* NiFe (space group #187), (11-20) face, t_film = 7.4 Å: DFT (r2SCAN) magnetization M 1.81 Bohr magnetons per atom